First-principles data

BPS$_4$ in I$\bar{4}$, point defect Si$_{B}$, on 1 of 5 sublattice sites by r²SCAN -> substitution energy 1.19 eV
Ta$_2$NbIr in Fm$\bar{3}$m, point defect Hf$_{Nb}$, on 1 of 8 sublattice sites by r²SCAN -> substitution energy 0.93 eV